Simulation summary

- amorphous Si4O5N2, O vacancy, mean over sites, Fermi level at the valence band's top, against O2 molecules: r2SCAN (remark: the same calculation in HSE06 failed its lab check in oxides; a learned potential made the glass) formation energy in charge state +2 5.09 eV, formation energy in charge state +1 5.42 eV, formation energy in charge state 0 5.18 eV, formation energy in charge state -1 9.17 eV, formation energy in charge state -2 12.66 eV